Simulation summary

* aqueous cleavage of the Si-O bond of Si-OH at a corner of the cage Si4O6, whose other corners bear H (a cluster model of SiO2) by acid hydrolysis with H3O⁺, microsolvated by 3 extra waters, 1 mol/L etchant, associative route: LC-ωPBE-D3(BJ)/SMD//B3LYP-D4 (remark: this method missed its lab check; probably too high, as the hydronium must stay beside the bond) free energy of the pre-reaction complex with respect to the isolated reactants at 25 °C 32.9 kJ mol⁻¹, activation free energy from the separated reactants to the first transition state (Si–O bond formation) at 25 °C 71.1 kJ mol⁻¹, G(first intermediate, adduct) − G(separated reactants) at 25 °C 59.7 kJ mol⁻¹, TS2 free energy referenced to the free reactants (H-transfer step, T = 25 °C) 63.6 kJ mol⁻¹, Gibbs free energy of the second intermediate (adduct) relative to the separated reactants at 25 °C 62.4 kJ mol⁻¹, Gibbs energy ΔG of transition state 3 (hydrogen transfer step) with respect to infinitely separated reactants at 25 °C 71.3 kJ mol⁻¹
* CoSi2 (space group Fm-3m), Os migration by the vacancy mechanism, on Co's site, paired with a vacancy of Co: PBEsol on r2SCAN geometries (remark: not checked against measurements; an upper bound; activation energies built on it missed their lab check) 3D migration barrier 2.22 eV, peak energy of the highest impurity–vacancy exchange step, measured from the most strongly bound impurity–vacancy pair 1.64 eV
* a-SiO2 on monolayer MoS2, S atom (bonded to 1 F at 1.57 Å and 3 Mo at 2.33 to 2.34 Å; bonded to the added F; 1.8 Å into the monolayer MoS2 from the interface) at an S vacancy with added 2 F (charge +2; 1.2 Å into the monolayer MoS2 from the interface) in a stack: HSE06 ΔSCF on HSE06+D3(BJ) geometries (remark: atoms' shifts narrowly missed their lab check; one small model of the interface) ΔBE (S 2p, same atom, with defect minus without) 4.01 eV
* amorphous Ga-Zn oxide (Ga:Zn = 1:1), Ga atom (bonded to 4 O; 2.74 Å from the defect) at interstitial H (charge -1; as H on metal; nearest metals Zn at 1.7 Å, Ga at 1.8 Å, Zn at 2.6 Å, Ga at 2.7 Å and Zn at 2.7 Å): r2SCAN meta-GGA (remark: not checked against measurements; a learned potential made the glass; usually not the lowest form at this charge; without the cell's charged background, about 0.2 eV higher per unit of positive charge; with the core hole its sign may differ) initial-state Ga 1s binding energy relative to the average for gallium in the defect-free film 0.59 eV, initial-state ΔBE(Ga 1s) vs. the same atom without the defect -0.04 eV